Simulation summary

BaSrHfZrO6 (Pmmm) / PBEsol / formation energy from the elements: -3.38 eV atom⁻¹
rammelsbergite (NiAs2) / PBEsol / formation energy from the elements: -0.30 eV atom⁻¹
monoclinic intermetallic W3Pt (P2/m) / revPBE (remark: doubtful: it includes the strain energy of another functional's geometry) / formation energy from the elements: 0.11 eV atom⁻¹
tetragonal lead titanium manganese oxide Pb2TiMnO6 (P4/mmm) / AM05 (remark: doubtful: it includes the strain energy of another functional's geometry) / formation energy from the elements: -1.91 eV atom⁻¹
SnO2 (R32) / PBEsol+D3(BJ) / formation energy from the elements: -1.31 eV atom⁻¹; vs experimental value: SnO2 (cassiterite, P42/mnm): formation enthalpy = -2.01 eV/atom (298 K)
tetragonal Li3PO4 (I4/mmm) / r²SCAN (remark: doubtful: it includes the strain energy of another functional's geometry) / formation energy from the elements: -2.13 eV atom⁻¹; vs experimental value: Li3PO4 (phase not stated): formation enthalpy = -2095.8 kJ/mol (298.15 K)
hexagonal intermetallic LaCu2 (P6/mmm) / PBE / formation energy from the elements: -0.18 eV atom⁻¹
monoclinic zirconium titanium tin telluride Zr2TiSnTe8 (P2/m) / r²SCAN (remark: doubtful: it includes the strain energy of another functional's geometry) / formation energy from the elements: -0.71 eV atom⁻¹
RuNiTi2 (P4/mmm) / PBE / formation energy from the elements: -0.54 eV atom⁻¹
Zn2SeTe, sheet / MACE-MPA-0 (machine-learned potential) / formation energy from the elements: -0.29 eV atom⁻¹
orthorhombic tantalum niobium oxide TaNbO5 (Pmc21) / r²SCAN / formation energy from the elements: -2.93 eV atom⁻¹
rhombohedral Cu2SnGeO6 (R3) / RPBE (remark: doubtful: it includes the strain energy of another functional's geometry) / formation energy from the elements: -0.84 eV atom⁻¹